DFT results

When a neutral fluorine interstitial (Fᵢ) in trigonal NaBaGaF₆ [P312, no. 149] (supercell size: 27 atoms) is calculated with r²SCAN, the net spin moment of the cell is 1 μB and the largest spin moment on one atom is 0.624 μB.
We ran r²SCAN+rVV10 on a substitutional tungsten impurity at the titanium site (W_Ti) (site 2 of 2) in orthorhombic Ti₃CrN₄ [Pmmm, no. 47] (site fraction 1/12) (remark: doubtful) and found that its net spin moment of the cell is 10.12 μB.
We ran r²SCAN+rVV10 on P substituting for O (site 2 of 3) in Sr2Sn3O8 [C2/m] (1 in 16) and found that its net spin moment of the cell is 1 μB and its largest spin moment on one atom is 0.543 μB.
When a neutral zinc antisite on the phosphorus site (Zn_P) in orthorhombic SrCaZnPAs [Cmc2₁, no. 36] (supercell size: 30 atoms) is calculated with r²SCAN+D3(BJ)-ATM, the net spin moment of the cell is 1 μB.
We ran LDA on a substitutional fluorine impurity at the oxygen site (F_O) in hexagonal Ca₄OCl₆ [P6₃mc, no. 186] (site fraction 1/4) (remark: doubtful: the moment doesn't fit the electron count, so bands are partly filled on this k-mesh) and found that its net spin moment of the cell is 0.881 μB and its largest spin moment on one atom is 0.120 μB.
We ran LDA on the neutral indium vacancy (V_In) in a sheet of indium monotelluride (supercell size: 36 atoms) (remark: doubtful) and found that its net spin moment of the cell is 0.002 μB and its largest spin moment on one atom is 0.000 μB.
We ran r²SCAN on a substitutional gallium impurity at the germanium site (Ga_Ge) in orthorhombic strontium orthogermanate [Fddd, no. 70] (site fraction 1/4) and found that its net spin moment of the cell is 1 μB and its largest spin moment on one atom is 0.190 μB.
When the neutral indium vacancy (V_In) (site 1 of 2) in rhombohedral In₂Ga₂Al₃P₇ [R3m, no. 160] (supercell size: 42 atoms) is calculated with GGA-PBEsol (remark: doubtful: the moment doesn't fit the electron count, so bands are partly filled on this k-mesh), the net spin moment of the cell is 0.778 μB and the largest spin moment on one atom is 0.220 μB.
We ran r²SCAN on monoclinic MnCd₇As₁₆ [C2, no. 5] (middle pair) and found that its net spin moment of the cell is 10 μB, its largest spin moment on one atom is 4.469 μB and its interaction energy of the pair (negative for attraction) is -0.020 eV.
We ran HISS on a neutral Cd-on-Ga antisite in CuCd2GaS4 [Cm] (32-atom cell) (remark: doubtful) and found that its net spin moment of the cell is 1 μB.
We ran r²SCAN on a substitutional manganese impurity at the molybdenum site (Mn_Mo) in scheelite-type barium molybdate [I4₁/a, no. 88] (site fraction 1/4) and found that its net spin moment of the cell is 1 μB and its largest spin moment on one atom is 0.809 μB.
When a substitutional gold impurity at the cobalt site (Au_Co) (9-fold site) in trigonal ZrCoZn [P31m, no. 157] (site fraction 1/9) is calculated with HSE06 (remark: doubtful), the net spin moment of the cell is 8.043 μB.
We ran r²SCAN on the neutral zirconium vacancy (V_Zr) (site 2 of 2) in orthorhombic Zr₂TiGeO₈ [Cmm2, no. 35] (supercell size: 24 atoms) and found that its net spin moment of the cell is 4 μB and its largest spin moment on one atom is 0.909 μB.
When Ru substituting for Ti (site 1 of 2) in BaTiO3 [C2221] (1 in 6) is calculated with MVS, the net spin moment of the cell is 2.001 μB and the largest spin moment on one atom is 1.466 μB.
When Ga substituting for Mg in MgO [Fm-3m] (3.7% Ga) is calculated with vdW-DF-cx (remark: doubtful), the net spin moment of the cell is 0.926 μB and the largest spin moment on one atom is 0.313 μB.
When a substitutional tantalum impurity at the nickel site (Ta_Ni) in cubic nickel germanate [Fd-3m, no. 227] (site fraction 1/8) is calculated with r²SCAN, the net spin moment of the cell is 13 μB and the largest spin moment on one atom is 1.632 μB.